At the r²SCAN level, Ag9 Ga1 Mg2 (P4/mmm) shows a width of hyperbolic range of 0.00 eV and a mean interband ε2 from 800 to 2500 nm of 20. At the r²SCAN level, PdAgZn3 (P21/m) shows a resistivity times mean free path along worst axis of 17.8 ×10⁻¹⁶ Ω m².